{"formula": "Ti3Si (titanium silicide)", "sg": "Fm-3m", "xc": "r2SCAN", "formation energy [eV atom⁻¹]": -0.37}
{"formula": "MgZn5STe3Se2", "sg": "Pm", "xc": "HSE06", "formation energy [eV atom⁻¹]": -0.79}
{"formula": "TiMoNiRu5", "sg": "Pmm2", "xc": "PBEsol", "formation energy [eV atom⁻¹]": -0.10}
{"formula": "La2Rh4FeBi3 intermetallic", "sg": "P-4m2", "xc": "N12", "remark": "not the ground state", "formation energy [eV atom⁻¹]": -0.45}
{"formula": "ZrPtGe4 (zirconium platinum germanide)", "sg": "P2/m", "xc": "PET-OMat-S (machine-learned potential)", "formation energy [eV atom⁻¹]": -0.13}
{"formula": "rock-salt indium monoselenide", "xc": "HSE06", "formation energy [eV atom⁻¹]": -0.47, "experimental value": "InSe (phase not stated): formation enthalpy -28.2 kcal/mol, or -0.611 eV/atom (298 K, combustion calorimetry)"}
{"formula": "Hf3TiRh4As4 (hafnium titanium rhodium arsenide)", "sg": "Pm", "xc": "r2SCAN+SOC", "remark": "doubtful: it includes the strain energy of another functional's geometry", "formation energy [eV atom⁻¹]": -1.03}
{"formula": "Ti2AuAg", "sg": "Pmm2", "xc": "LDA", "remark": "doubtful: it includes the strain energy of another functional's geometry", "formation energy [eV atom⁻¹]": -0.16}
{"formula": "Ta2AgCo3Ni2 intermetallic", "sg": "Cmmm", "xc": "PBEsol", "formation energy [eV atom⁻¹]": -0.15}
{"formula": "LiNbRuGe (lithium niobium ruthenium germanide)", "sg": "F-43m", "xc": "r2SCAN", "formation energy [eV atom⁻¹]": -0.49}
{"formula": "VAl4 intermetallic", "sg": "Im-3m", "xc": "mBEEF", "formation energy [eV atom⁻¹]": 0.10}
{"formula": "Mg4Au3Sn intermetallic", "sg": "R-3m", "xc": "r2SCAN", "formation energy [eV atom⁻¹]": -0.46}
{"formula": "C24H15F6O8SbS8", "sg": "P-1", "xc": "r2SCAN+rVV10", "formation energy [eV atom⁻¹]": -0.48}
{"formula": "ordered Mo0.75W0.25S3", "sg": "Cm", "xc": "r2SCAN", "remark": "doubtful: it includes the strain energy of another functional's geometry", "formation energy [eV atom⁻¹]": -0.35}
{"formula": "ZrTi2C", "sg": "Cmmm", "xc": "PBEsol", "formation energy [eV atom⁻¹]": -0.46}
{"formula": "SrMg4O5 (strontium magnesium oxide)", "sg": "C2/m", "xc": "MACE-MPA-0 (machine-learned potential)", "formation energy [eV atom⁻¹]": -2.71}
{"formula": "Hf2Ru2SiGe3", "sg": "Amm2", "xc": "r2SCAN+rVV10", "formation energy [eV atom⁻¹]": -0.45}
{"formula": "HfNbCPb", "sg": "P-3m1", "xc": "r2SCAN", "formation energy [eV atom⁻¹]": -0.58}
{"formula": "MgSn4S2Te3", "sg": "I4/mmm", "xc": "r2SCAN+SOC", "remark": "doubtful: it includes the strain energy of another functional's geometry", "formation energy [eV atom⁻¹]": -0.40}
{"formula": "Sc2Pd4ZnIn intermetallic", "sg": "R-3m", "xc": "PET-OMAD-S (machine-learned potential)", "formation energy [eV atom⁻¹]": -0.82}
{"formula": "Au4AgSn", "sg": "C2/m", "xc": "PBEsol", "formation energy [eV atom⁻¹]": -0.08}
{"formula": "ZnCdTeSe", "sg": "P4/mmm", "xc": "r2SCAN", "formation energy [eV atom⁻¹]": -0.40}
{"formula": "CoAg4Cu3 intermetallic", "sg": "P3m1", "xc": "PET-OMat-S (machine-learned potential)", "formation energy [eV atom⁻¹]": 0.20}
{"formula": "Nb2CoAl3 intermetallic", "sg": "R-3m", "xc": "RPA@r2SCAN", "formation energy [eV atom⁻¹]": -0.43}
{"formula": "Sc2PtGa intermetallic", "sg": "P4/mmm", "xc": "LDA", "formation energy [eV atom⁻¹]": -0.97}
{"formula": "Ge5S2SeTe2", "sg": "R-3m", "xc": "TPSS", "remark": "doubtful: it includes the strain energy of another functional's geometry", "formation energy [eV atom⁻¹]": -0.16}
{"formula": "LiCrO2", "sg": "C2/m", "xc": "PBEsol", "formation energy [eV atom⁻¹]": -2.14}
{"formula": "PtAgCu6 intermetallic", "sg": "P4/mmm", "xc": "rev-vdW-DF2", "remark": "doubtful: it includes the strain energy of another functional's geometry", "formation energy [eV atom⁻¹]": -0.03}
{"formula": "Cu5Fe intermetallic", "sg": "Cmmm", "xc": "BLYP", "remark": "doubtful: it includes the strain energy of another functional's geometry", "formation energy [eV atom⁻¹]": 0.16}
{"formula": "GaSiSbN4", "sg": "R3", "xc": "RPA@r2SCAN", "formation energy [eV atom⁻¹]": 0.00}
{"formula": "zirconium diiodide (ZrI2)", "sg": "P-3m1", "xc": "PET-MAD-S 1.6 (machine-learned potential)", "remark": "doubtful: it includes the strain energy of another functional's geometry", "formation energy [eV atom⁻¹]": -1.05, "experimental value": "ZrI2 (phase not stated): formation enthalpy -259 kJ/mol, or -0.895 eV/atom (298 K)"}
{"formula": "La2CoAg", "sg": "P21/m", "xc": "MS-PBEl", "remark": "doubtful: it includes the strain energy of another functional's geometry", "formation energy [eV atom⁻¹]": -0.15}